[VASP (PBEsol, Makov-Payne)] 5 nm HfO₂/3.5 nm SiO₂ stack with a 4-fold coordinated vacancy next to silicon in the HfO₂: memory window = 3.93 V, log₁₀(retention time/s) = 10.2, base-10 logarithm of the erase time t_erase in s = 0.738
[r2SCAN+rVV10] tetragonal Rb₂PdBr₄ (I4/mmm, No. 139): average volume per atom = 36.0 Å³/atom
[HSE06+D3] triclinic Sb₂Te₅O₁₆F₈ (P-1, No. 2): theoretical minimum direct band gap = 3.41 eV, density = 5.76 g/cm3, energy relative to competing phases = 36 meV per atom
[an optimally tuned hybrid (PBE-based)] orthorhombic Zn₄SiTe₆ (C222, No. 21): tuned fraction of short-range exact exchange = 32.7 %, Wannier function spread (tuning orbital) = 3.28 Å²
[HSE] tetragonal Ca₃SiO₅ (P4/ncc, No. 130): theoretical minimum direct band gap = 5.71 eV
[r2SCAN+rVV10] cubic Li₂RhPb (F-43m, No. 216), (111) face: surface formation energy = 0.93 J m-2
[r2SCAN+rVV10] SnS2 (P63/mmc), (0001) surface: surface formation energy = 0.08 J m-2
[r²SCAN] tetragonal Ac₂BiTe (I4₁/amd, No. 141): magnetic moment per atom = 0.00 μB per atom
[r²SCAN] tetragonal BaCN₂ (I4/mcm, No. 140): density = 4.51 g/cm3, energy relative to competing phases = -444 meV per atom, energy of cohesion = 5.75 eV per atom; vs lab value: BaCN2 (orthorhombic, Pn21a or Pnma): density 3.11 g/cm³ (single crystal, X-ray density, X-ray diffraction)
[BEEF-vdW] Co2AlGe2 (P-3m1): average volume per atom = 13.9 Å³/atom
[r²SCAN] NiCu3Al7 (R3m), interstitial He: interstitial helium binding energy = -1.46 eV, lattice volume expansion due to a single helium interstitial = 4.5 Å³, total magnetic moment of the cell with one extra He atom relative to the pristine cell = 0.00 μB
[r2SCAN+rVV10] monoclinic ZrSn₃S₆ (Pm, No. 6): density = 4.21 g/cm3, energy of cohesion = 4.33 eV per atom
[r²SCAN] cubic Zr₂ReOs (Fm-3m, No. 225): magnetic moment per atom = 0.00 μB per atom
[r²SCAN] cubic PtPb₂ (Fm-3m, No. 225): average volume per atom = 25.7 Å³/atom
[r²SCAN] Pa2Ni6Ru2P (Amm2): average volume per atom = 14.2 Å³/atom
[HSE] orthorhombic CuBeBr₃ (P222₁, No. 17): theoretical electronic band gap = 3.50 eV